Computed values

crystal  symmetry  system  functional  remark  calculated band gap [eV]  expt.
Cd5Se2Te3  Imm2  (100) surface, 9.0 Å film  vdW-DF2  -  1.1  bulk CdSe0.4Te0.6 (alloy): band gap 1.32 eV (minimum of gap versus composition)
F6NaRb2Rh (110)  Fm-3m  thickness t = 9.0 Å  hybrid DFT (HSE06)  -  3.9  -
AlAu (101)  P4/nmm  thickness t = 8.8 Å  hybrid DFT (HSE06)  -  0.0  bulk AlAu (phase not stated): band gap 0 eV (metallic, no gap)
Al4CrRu5 (110)  P4/mmm  thickness t = 6.3 Å  PBEsol+DMFT  -  0.0  -
Co4Ti3Zn  C2/m  -  DFT (r2SCAN)  -  0.0  -
Ta3Te2  I4/mmm  -  HSE06+D3(BJ)  -  0.0  -
BrF2HgRb  P2_1/m  -  DFT-LDA  -  2.3  -
In2La6N (111)  Fm-3m  thickness t = 5.8 Å  HISS  -  0.0  -
ClOSc  Pmmn  two-dimensional crystal, 2 layers thick  HSE06+D3  -  6.1  -
Pb3SnS2Se2  C2/m  -  DFT-LDA  doubtful: the gap is so narrow that the bands may be crossed or inverted  0.1  -
LaNiO4Sr (100)  I4mm  thickness t = 9.5 Å  DFT (r2SCAN)  -  0.0  -
Cu2O3  Fdd2  (010) surface, 11.9 Å film  DFT (r2SCAN)  -  0.2  -
Co8Ta (101)  I4/mmm  thickness t = 9.6 Å  DFT (PBEsol)  -  0.0  -
Co4Ge6Sr (001)  I-42m  thickness t = 12.8 Å  hybrid DFT (HSE06)  -  0.0  -
Bi2SSe2  R3m  -  HSE06+D3  -  1.3  -
TaZn4Zr5 (110)  P4/mmm  thickness t = 9.4 Å  DFT (PBEsol)  -  0.0  -
ClMnO3Sr2 (100)  P4/nmm  thickness t = 7.7 Å  DFT-LDA  -  0.2  -
CdS (11-20)  R3m  thickness t = 8.2 Å  hybrid DFT (HSE06)  -  2.8  bulk CdS (P63mc): band gap 2.4 eV (295 K)
In5S2SeTe2 (11-20)  R-3m  thickness t = 8.3 Å  hybrid DFT (HSE06)  -  0.0  -
BaGe3Pd  -  (100)-oriented slab, roughly 9 Å in thickness, outermost Pd sites occupied by Rh  hybrid DFT (HSE06)  -  0.0  -
GeSi2Ti2V (100)  Cmmm  thickness t = 10.6 Å  hybrid DFT (HSE06)  -  0.0  -
BaO  P4/nmm  -  HSE06+D3  -  4.8  BaO (Fm-3m): band gap 4.2 eV (single crystal)
MgNi2Ga  -  (110) film, about 8 Å thick  DFT (r2SCAN)  -  0.0  -
SrMnTeO6  P312  (11-20) surface, 10.2 Å film  BEEF-vdW  -  0.6  -
MoReS4  C2/m  two-dimensional crystal, 2 layers thick  DFT-LDA  -  0.0  -
BaNi3  R-3m  (11-20) surface, 10.2 Å film  hybrid DFT (HSE06)  -  0.0  -
YMnPdSi2  I-4m2  (100) surface, 4.0 Å film  PBEsol+DMFT  -  0.0  -
Pt8V (110)  I4/mmm  thickness t = 5.9 Å  DFT (r2SCAN)  -  0.0  -
RuCrO4  Cmmm  (010) surface, 9.6 Å film  r2SCAN+rVV10  doubtful  0.0  -
As2Ga3P  Cc  -  hybrid DFT (HSE06)  -  1.8  -
N2PU2  I4/mmm  -  hybrid DFT (HSE06)  -  0.0  -
Ag2CoCu3 (10-10)  P-3m1  thickness t = 9.2 Å  DFT-LDA  -  0.0  -